First-principles data

Formula  Symmetry  System  Theory  Remark  Result  expt.
Na3Sr2WO6  #12  -  r2SCAN+U  -  total magnetic moment per atom 0.00 μB per atom  -
Rb2GdDyO4  #164  -  r2SCAN shifted to the HSE06 gap  -  n_⊥c (λ = 589 nm) 1.90; n_c(589 nm) 1.83  -
ZrSiAs  #129  -  r2SCAN  -  As-site V_zz 7.55 ×10²¹ V/m²; η of the EFG at As 0.00; magnitude of C_Q(As) 56.8 MHz; maximum arsenic nuclear quadrupole resonance (NQR) frequency 28.4 MHz  -
Mn2PtGe  #123  -  r2SCAN  -  modulus of rigidity 56.6 GPa; tensile modulus 148 GPa; Poisson's ratio ν 0.31; ρ 10.6 g/cc; inverse volume compressibility 130 GPa; universal anisotropy index A^U 0.25  -
Sn3AsSe6  P21/m  119Sn Mössbauer spectrum  r2SCAN+rVV10  -  ⟨δ⟩ relative to CaSnO3 or SnO2 2.53 mm/s  -
Ra2UF8  #12  -  r2SCAN+U shifted to the HSE06 gap  -  threshold energy for direct absorption of 1 per micrometer 4.72 eV; theoretical excess of the optical onset over the energy gap 1.11 eV; threshold energy for direct absorption of 10 per micrometer 7.12 eV; α_direct at λ = 589 nm 0.00 per μm; limiting efficiency of a 0.5-micrometre-thick solar cell based on the direct absorption spectrum 0.0 %  -
ScHfZr2  R3m  -  r2SCAN  -  plasma frequency 3.75 eV; rms band velocity at the Fermi level 3.46 ×10⁵ m/s; product of resistivity and mean free path 12.8 ×10⁻¹⁶ Ω m²; plasma frequency along the direction where it is lowest 2.54 eV; maximum Drude plasma frequency 4.22 eV; ρλ product along the best axis 10.3 ×10⁻¹⁶ Ω m²  -
BaMnSnS4  #43  -  r2SCAN+rVV10  -  E_hull 7 meV atom⁻¹; E_coh 4.35 eV/atom; ρ 3.85 g/cc; ΔE_f with SOC -1.286 eV/atom  density = 3.828 g/cm³ (orthorhombic, single crystal, X-ray density)
Ca2Ir4SnGe3  #115  -  r2SCAN  -  Ca-site V_zz 1.03 ×10²¹ V/m²; η of the EFG at Ca 0.17; magnitude of C_Q(Ca) 1.01 MHz; maximum calcium nuclear quadrupole resonance (NQR) frequency 0.217 MHz; Sn-site V_zz -12.0 ×10²¹ V/m²; η of the EFG at Sn 0.00  -
AgCm2Cl8  #12  -  r2SCAN+rVV10  -  magnitude of the Ag spin magnetic moment with spin-orbit coupling 0.34 μ_B; absolute local spin moment on curium including SOC 6.53 μ_B; total spin magnetic moment with spin-orbit coupling 12.68 μB per formula unit  -
BaCaVO(PO4)2  #14  -  r2SCAN+U  -  bulk elastic modulus 86 GPa  -
ordered Cr3Ga0.5Al0.5  #200  -  HSE06  -  theoretical electronic band gap 0.00 eV  -
InPF6  R-3m  -  r2SCAN  -  splitting of the top two valence bands 2.19 eV  -
CaCu5-type ThNi5  -  -  r2SCAN  -  partial DOS of Th 6d states at E_F per eV and Th atom 0.39; partial DOS of Th 5f states at E_F per eV and Th atom 0.13; partial DOS of Ni 3d states at E_F per eV and Ni atom 0.70  -
C5H4CuO4  #92  -  r2SCAN+rVV10  -  E_form -0.55 eV/atom  -
SrAuZn2Sn  #107  -  r2SCAN  -  Sr-site V_zz 3.31 ×10²¹ V/m²; η of the EFG at Sr 0.00; magnitude of C_Q(Sr) 24.4 MHz; maximum strontium nuclear quadrupole resonance (NQR) frequency 4.06 MHz; Zn-site V_zz -0.79 ×10²¹ V/m²; η of the EFG at Zn 0.72  -
Nb2Co2Pd  P4/mbm  -  r2SCAN  -  wavelength of the reflectance dip 560 nm; reflectance R(λ_dip) 54 %  -
Cr2Se3S  P3m1  -  r2SCAN+rVV10  -  hole eff. mass (ab plane) 2.0 m₀; m_h* along c 8.8 m₀  -
LiBa2Si3  #70  -  r2SCAN  -  stiffness coefficient c44 28.0 GPa; stiffness coefficient c55 28.7 GPa; stiffness coefficient c66 37.8 GPa  -
Cr3Ti2O12  #60  -  r2SCAN+U  -  total magnetic moment per atom 0.00 μB per atom  -
CuF3  #167  -  r2SCAN  -  per-atom electron population of the occupied Cu(3d) states 8.7; centre of gravity of the occupied Cu 3d states with respect to the top of the valence band -3.07 eV; per-atom electron population of the occupied F(2p) states 5.6; centre of gravity of the occupied F 2p states with respect to the top of the valence band -1.99 eV  -
Y2GeRuO8  #5  -  r2SCAN  -  magnitude of C_Q(Ru) 150 MHz; maximum ruthenium nuclear quadrupole resonance (NQR) frequency 44.7 MHz  -
Ba2Ga7Si  #115  -  r2SCAN  metallic, and in good metals electrons carry most of the heat  Pugh's ratio B/G 1.53; speed of longitudinal sound waves 4.19 km/s; S-wave velocity V_S 2.48 km/s; average speed of sound 2.75 km/s; Θ_D 291 K; minimum lattice thermal conductivity κ_min 0.64 W/mK  -
C6H4N6  #14  -  r2SCAN+rVV10  -  minimum C–H interatomic distance 1.08 Å; closest N–N contact distance 1.13 Å; closest C–C contact distance 1.39 Å  -